Calculated properties

amorphous In-Ga oxide (In:Ga = 1:1), In atom (bonded to 5 O; 3.85 Å from the defect) at interstitial H (charge -1; as a hydroxyl; nearest metals In at 2.4 Å, Ga at 2.6 Å, In at 2.8 Å, Ga at 3.1 Å and Ga at 3.3 Å) by r²SCAN (remark: such values missed their lab check, which had only other elements; a learned potential made the glass; metals trap two of the electrons, and in HSE06 such forms are almost never as stable as charge +1) → ¹¹⁵In NMR quadrupolar coupling parameter C_Q 196 MHz, electric-field-gradient (EFG) asymmetry η 0.42
clean Ge(100)-p(2×2) with buckled dimers, reaction AlCl3 → AlCl2* + Cl* (dissociative adsorption), A = 1.28 nm² per surface cell by r2SCAN+rVV10 (remark: the saddle may be that of another motion) → transition-state interatomic distance of the Al–Ge bond made in the reaction 2.42 Å, transition-state interatomic distance of the Cl–Ge bond made in the reaction 2.21 Å, TS bond length of the Al–Cl bond that is cleaved 4.04 Å, lower bound on the magnitude of the imaginary frequency at the transition state 16 cm⁻¹
4H-silicon carbide, V_Si-S_C associate, 4H polytype, charge 0, spin 1, on the hexagonal site of C and the hexagonal site of Si, about Cs symmetry, nucleus: C with 4 Si at 1.88 to 1.90 Å, 2.95 Å from the atom with the most spin, mean of 2 alike by HSE06 → ¹³C hyperfine A-tensor eigenvalue closest to zero 4.78 MHz, ¹³C hyperfine tensor eigenvalue with the second-largest absolute value 4.86 MHz, largest-magnitude principal value of the ¹³C hyperfine tensor 12.0 MHz, core contribution to A_iso(¹³C) -2.45 MHz
OH–Si(111) with one OH on every atop site, band of the bend of OH bonded to Si (mixed with the motion of the slab's own bonds; Si-O stretch of OH bonded to Si; 9 modes per cell), in-plane cell area of 1.2 nm² by PBEsol (remark: an idealized termination) → mean harmonic wavenumber weighted by IR intensity 919 cm⁻¹
single Pd adatom at a step running parallel to the close-packed rows of Pd(100) by transition-state theory on PBEsol (remark: the same calculation in r2SCAN+rVV10 missed its lab check on barriers) → adatom jump rate per path on the terrace at 25 °C 0.024 s⁻¹, adatom jump rate per path on the terrace at 100 °C 16 s⁻¹, adatom jump rate per path on the terrace at 250 °C 27000 s⁻¹, adatom jump rate per path on the terrace at 400 °C 1.6e+06 s⁻¹
cubic boron arsenide, V_B-C_As associate, charge -1, C3v symmetry, local vibrational mode: the 2nd highest of 5, mostly of atoms other than the defect's C, 2-fold degenerate, in a phonon gap by r²SCAN (remark: the ground state's spin is unsure; another spin is lower in r2SCAN) → fraction of the mode's kinetic energy on a B atom 1.63 Å from the defect's C atom (largest fraction among 3 such atoms) 0.28, mode KE fraction on one B at 1.63 Å from defect C (2nd highest of 3 values) 0.27, kinetic energy fraction of the mode localised on the 3rd largest contributor of the 3 B neighbours at 1.63 Å from the defect C 0.27
fluorinated wurtzite ZnO(10-10) with 11.9 F/nm², ligand transfer F* + MoO2Cl2 → Cl* + MoO2FCl, which hands Cl to a top Zn atom (originally bonded to 4 F and 1 O), surface area of 1.34 nm² per cell by rev-vdW-DF2//r2SCAN+rVV10 (remark: r2SCAN+rVV10 missed its lab check on barriers; a lower path may exist; other bonds change too; the surface is metastable, as it has a lower form) → forward activation barrier starting from the adsorbed reactant 0.42 eV, transition-state energy relative to the separated reactants -0.22 eV, E_a,rev (from the adsorbed products) 0.00 eV
wurtzite beryllium oxide, point defect Pt_i by r2SCAN with HSE06 band edges (remark: a further charge may be stable; a lower state may be missing) → highest thermodynamically stable charge state 4 e, lowest stable charge state -4 e
c-boron nitride, point defect Co_B, charge +1, spin 1/2, about Cs symmetry, nucleus: N with 4 B at 1.54 to 1.57 Å, 3.97 Å from the atom with the most spin by HSE06 → net p-electron spin within the atom's projector augmented-wave sphere 0.010 electrons
SiHCl3/C6H6-covered tetragonal MoSi2(112) (Si-terminated, 1.8 C6H6/nm²), in-plane cell area 1.65 nm² by rev-vdW-DF2 → d(Cl–Si) in the adsorbate 2.06 Å, d(Si–H) in the adsorbate 1.48 Å
zinc blende Al0.75Sc0.25N with Mg on 8.33% of the cation sites and Ti on 8.33% of the cation sites, stress-free, one quasi-random Al28Sc12Ti4Mg4N48 cell by r²SCAN (remark: not checked against measurements) → E − E_wz 114.2 meV per formula unit
m-Hf0.5Zr0.5O2 (011) slab in vacuum (P21/c, 8 cation layers), Hf and Zr on alternating planes, each surface covered with 1 NH3 per 38 Å² cell by r2SCAN+rVV10 (remark: not checked against measurements; sensitive to the arrangement of H) → ECN of cation layer 7 from the higher-vacuum-level face 6.5, ECN of cation layer 8 from the higher-vacuum-level face 5.8